Simulation summary

r2SCAN meta-GGA gives the (10-11) surface of Ti2N2S (P63/mmc) (ending in N over TiNS) a surface energy per unit area of 1.5 J/m2.
HSE06 hybrid DFT predicts that Co1 O6 Sr3 Zn1(001) (#15) (O-terminated, with Sr beneath, from the bulk band edges) has an IP of 5.7 eV.
r2SCAN meta-GGA gives Te1 Zr2(001) (#62) (terminated by a half layer of Zr, with Te beneath) a workfunction of 3.8 eV.
r2SCAN meta-GGA predicts that Co1 Ir1 Mn2 Si2 Ti2(101) (#115) (terminated by 2 Ti, with CoIr beneath and, on the other side, terminated by 2 Mn, with 2 Si beneath) has an avg. surface energy γs of 2.96 J/m2 and an average isotropic surface stress (positive = tensile) of 3.1 N/m.
r2SCAN meta-GGA gives Pt4 Rh1(110) (#87) (terminated by a half layer of Rh, with Pt beneath) a surface energy per unit area of 2.2 J/m2.
r2SCAN meta-GGA predicts that a random alloy of Zr0.233Ti0.767N (Fm-3m) has a V/N of 10 Å^3/atom.
HSE06 hybrid DFT predicts that a magnesium dopant on an yttrium site (MgY) in O12 Y4 Zr3 (#2) (2i site at (0.3, 0.13, 0.61)) has an ε(+1/+2) − Ev of 0.71 eV, an Ec − ε(+1/+2) of 5.12 eV, an ε(−1/+1) − Ev of 1.06 eV and an Ec − ε(−1/+1) of 4.77 eV.
r2SCAN meta-GGA predicts that the (110) surface of Cu2ScO4 (I41/a) (ending in O over 2 Cu, from the bulk band edges) has an IP of 5.9 eV.